Calculated properties

compound & space group & method & plasma frequency [eV] & Fermi velocity vF (rms) [×10⁵ m/s] & resistivity–mean free path product (ρλ) [×10⁻¹⁶ Ω m²] & ωp,min [eV] & maximum plasma frequency [eV] & electrical resistivity times electron mean free path (ρ·λ) for transport along the best axis [×10⁻¹⁶ Ω m²] \\
\hline
tetragonal MgZrIn6 & P4/mmm & r²SCAN & 5.03 & 7.09 & 15.0 & 4.89 & 5.28 & 14.1 \\